Simulation summary

compound, case, functional, remark, length of the newly formed C-Al bond in the product [Å]
amorphous AlF3, "ligand transfer F* + Al(CH3)3 → CH3* + AlF(CH3)2, which hands CH3 to a top Al atom (originally bonded to 5 F), 1.39 nm² surface cell", r2SCAN+rVV10, one site of one small amorphous model, 1.92
"fluorinated α-Al2O3(0001), with 15.3 F per nm²", "ligand transfer F* + AlCl(CH3)2 → CH3* + AlFCl(CH3), which hands CH3 to a top Al atom (originally bonded to 3 O and 3 F), 1.37 nm² cell", r2SCAN+rVV10, a surface atom is also pulled from its site; the product has a lower form, 1.91